In-Ga-Zn oxide (amorphous, 2:1:3 metal atomic ratio), 36 Zn atoms, defect-free, quenched sample 6 by r2SCAN (remark: such values missed their lab check; a learned potential made the glass) → mean absolute ⁶⁷Zn quadrupolar coupling constant C_Q over all sites 21.3 MHz, mean abs(C_Q) of ⁶⁷Zn (26 sites, Zn–O CN = 4) 22.1 MHz, mean abs(C_Q) of ⁶⁷Zn (10 sites, Zn–O CN = 5) 19.3 MHz
In-Ga-Zn oxide (amorphous, 5:1:3 metal atomic ratio), defect-free by r2SCAN (remark: such values missed their lab check; a learned potential made the glass) → highest average absolute ⁶⁷Zn quadrupole coupling constant C_Q of 6 quenched models 21.9 MHz, 1σ inter-sample scatter of the mean ⁶⁷Zn NQCC magnitude, C_Q, over 6 quenched models 1.0 MHz, mean size of the quadrupole coupling C_Q of ⁷¹Ga, mean over 6 quenched samples 14.9 MHz, mean size of the quadrupole coupling C_Q of ⁷¹Ga, lowest of 6 quenched samples 11.2 MHz, mean size of the quadrupole coupling C_Q of ⁷¹Ga, highest of 6 quenched samples 17.6 MHz, 1σ spread of the average magnitude of the ⁷¹Ga nuclear quadrupole coupling constant (C_Q) over 6 quenched structures 2.2 MHz
In-Ga-Zn oxide (amorphous, 1:2:1 metal atomic ratio), 18 Zn atoms, defect-free, quenched sample 6 by r2SCAN (remark: such values missed their lab check; a learned potential made the glass) → mean absolute ⁶⁷Zn quadrupolar coupling constant C_Q over all sites 21.7 MHz, mean abs(C_Q) of ⁶⁷Zn (13 sites, Zn–O CN = 4) 24.1 MHz, mean abs(C_Q) of ⁶⁷Zn (5 sites, Zn–O CN = 5) 15.7 MHz
In-Ga-Zn oxide (amorphous, 2:3:1 metal atomic ratio), 12 Zn atoms, defect-free, quenched sample 4 by HSE06 on r2SCAN geometries (remark: such values missed their lab check; a learned potential made the glass) → mean absolute ⁶⁷Zn quadrupolar coupling constant C_Q over all sites 21.6 MHz, mean abs(C_Q) of ⁶⁷Zn (9 sites, Zn–O CN = 4) 22.1 MHz, mean abs(C_Q) of ⁶⁷Zn (3 sites, Zn–O CN = 5) 20.2 MHz